DFT results

| crystal | symmetry | case | functional | result |
|---|---|---|---|---|
| monoclinic AsNO | No. 9 | - | mBEEF | volume per atom 15 Å³ per atom |
| rhombohedral CaHg2Zn2S5 | No. 160 | - | DFT-PBEsol | CBM effective mass 0.12 m_0 |
| Zn4InGaO7 | P63/mmc | +1.2% biaxial strain in the (0001) plane | MACE-MPA-0 (machine-learned potential) | volume per atom 13 Å³ per atom |
| Au3Zn2Al | Cmmm | at 5 GPa | r2SCAN+SOC | volume per atom 15 Å³ per atom |
| orthorhombic TaW2 | No. 63 | constrained to the TaNb2 lattice | HSEsol+SOC | density of states N(E) averaged over approximately E_F ± 0.2 eV 0.384 states/eV per atom |
| orthorhombic Mg3Se2Te | No. 44 | - | DFT-PBEsol | v_t (polycrystal) 1.986 km/s; elastic-constant Debye temperature T_D 218.1 K |
| trigonal Ti2NbAlC2 | No. 156 | - | WC | density of states N(E) averaged over approximately E_F ± 0.4 eV 0.337 states/eV per atom |
| trigonal Ge5S2Se6Te2 | No. 156 | - | r2SCAN+rVV10 | computed bandgap 0.0 eV |